Computed values

Calculations on MgAl5 (space group P-6m2) with HSE yield a density of states N(E) averaged over approximately EF ± 0.2 eV of 0.338 states/eV per atom.
With r2SCAN+D3(BJ), we obtain for VSTe (space group P3m1) a density of states N(E) averaged over approximately EF ± 0.2 eV of 0.617 states/eV per atom, a spin polarization near EF of 74.02 %, a Hill shear modulus of 8.59 GPa, an E_Hill of 23.50 GPa, a c11 of 60.57 GPa and a c12 of 49.96 GPa.
Calculations on Ca3AuAl3Ge2 (space group P-62m) with SOGGA yield a density of states N(E) averaged over approximately EF ± 0.2 eV of 0.195 states/eV per atom.
With SCAN, we obtain for WAl (space group P6_3/mmc) (lattice parameters set to TaAl values) a density of states N(E) averaged over approximately EF ± 0.2 eV of 0.543 states/eV per atom and a mean Fermi speed of 6.698 10⁵ m/s.
With LDA, we obtain for Mo3Pb (space group Pm-3n) (lattice parameters set to Mo3Sn values) a density of states N(E) averaged over approximately EF ± 0.2 eV of 0.613 states/eV per atom.
Calculations on V3AgCu (space group I4mm) with r²SCAN yield a density of states N(E) averaged over approximately EF ± 0.2 eV of 0.787 states/eV per atom, a Drude ħω_p (rms average over x, y and z) of 3.748 eV, an in-plane Drude plasma frequency of 3.969 eV, an intraband plasma frequency ωp (E ∥ c) of 3.261 eV, an orientation-averaged ρλ product of 10.82 10⁻¹⁶ Ω m² and a ρ0λ within the basal plane of 9.562 10⁻¹⁶ Ω m².
With GGA-PBEsol, we obtain for CoBiSe (space group Pmn2_1) (lattice parameters set to CoBiTe values) a density of states N(E) averaged over approximately EF ± 0.2 eV of 0.543 states/eV per atom.
With TPSS, we obtain for Hf2TiSb (space group P4/mmm) a density of states N(E) averaged over approximately EF ± 0.2 eV of 1.166 states/eV per atom, a mean Fermi speed of 2.430 10⁵ m/s, a spin polarization near EF of -21.11 % and a maximum site-projected spin moment of 0.331 μ_B.
Calculations on La4Ga2O (space group I4/mmm) with GGA-PBEsol yield a density of states N(E) averaged over approximately EF ± 0.2 eV of 0.899 states/eV per atom, a Hill shear modulus of 19.77 GPa, an E_Hill of 53.54 GPa, a c11 of 123.1 GPa, a c12 of 33.83 GPa and a c13 of 42.79 GPa.
With OFR2, we obtain for NbMo2 (space group Cmme) a density of states N(E) averaged over approximately EF ± 0.2 eV of 0.590 states/eV per atom.
With r²SCAN, we obtain for V6NiPt (space group Pm-3) a density of states N(E) averaged over approximately EF ± 0.2 eV of 1.298 states/eV per atom.
With HSEsol, we obtain for infinite-layer SrCuO2 (uniaxial strain ∥ [100]: +1.5%) a density of states N(E) averaged over approximately EF ± 0.2 eV of 0.137 states/eV per atom, an E_strain of 1.709 meV atom⁻¹ and a stress along the uniaxial loading direction (positive for tension) of 2.823 GPa.
With optB86b-vdW, we obtain for ordered CaCuAs0.5Sb0.5 (space group P-6m2) a density of states N(E) averaged over approximately EF ± 0.2 eV of 0.200 states/eV per atom.
Calculations on ZrCu4Sn (space group F-43m) with LDA (VWN) yield a density of states N(E) averaged over approximately EF ± 0.2 eV of 0.908 states/eV per atom.
Calculations on Pt5Pd (space group Cmmm) (under +4.5% shear between [001] and [100]) with LDA yield a density of states N(E) averaged over approximately EF ± 0.2 eV of 1.681 states/eV per atom, an E_strain of 8.238 meV atom⁻¹ and a shear stress of 4.128 GPa.
Calculations on TiO (titanium monoxide) (space group P-62m) (under biaxial strain of +4.5% in the (0001) plane) with GGA-PBEsol yield a density of states N(E) averaged over approximately EF ± 0.2 eV of 0.153 states/eV per atom, an E_strain of 55.74 meV atom⁻¹ and an avg. in-plane stress (+ = tension) of 18.86 GPa.